formula, space group, case, theory, remark, result
Cu(111) with an adatom, -, "reaction Cu(acac)* + Hacac(g) → Cu(acac)2* + 0.5 H2(g) at the added Cu atom (originally bonded to 3 Cu), 1.37 nm² cell", rev-vdW-DF2//r2SCAN+rVV10, not checked against measurements; crowded by its periodic images, reaction energy of the ligand's uptake -0.22 eV
monoclinic InGaZnO4 (IGZO), P2/m, "N_{O}-Sn_{Ga} complex, Ga and Zn ordered in rows, charge +1, spin 1/2, on the O site with 2 Ga and 2 Zn at a mean 2.03 Å, about C1 symmetry, nucleus: Zn with 4 O at 1.93 to 2.04 Å, 2.52 Å from the atom with the most spin", DFT-HSE06, "the sign means little, as η is near 1", quadrupole coupling eQVzz/h of ⁶⁷Zn 10.5 MHz; field-gradient asymmetry η 0.95
amorphous Ta2O5 surface at a coverage of 4.7 OH per nm², -, "Al atom (in C2H6Al; bonded to 2 C, and to 2 O of the surface) of the adsorbed product of the step O-H* + AlMe3 → O-AlMe2* + CH4, adsorption density 0.79 nm⁻²", r2SCAN+rVV10, "one small patch, and a learned potential made the glass; the surface is metastable, as it has a lower form; the product may have lower forms", shortest bond length Al-C 1.96 Å; longest bond length Al-C 1.97 Å; shortest bond length Al-O (to the surface) 1.81 Å; longest bond length Al-O (to the surface) 1.88 Å; height above the adsorbate-free surface's top heavy atom -0.6 Å
α-cristobalite SiO2(101) slab with single (Q3) silanols at a coverage of 4.9 nm⁻², -, "C atom (in CH3Cl3Mo; bonded to 3 H and Mo) of the adsorbed product of the step O-MoCl4* + AlMe3 → O-MoMeCl3* + AlMe2Cl (earlier: MoCl5 binds at O-H and loses Cl as HCl), adsorption density 0.61 nm⁻²", r2SCAN on r2SCAN+rVV10 geometries, the product may have lower forms, "Bader charge of C (ground state) -0.37 e; Bader charge of C (with the core hole, counting its charge) -1.22 e; adsorbate's gain of Bader electrons with the core hole (which overstates the charge transfer) 0.17"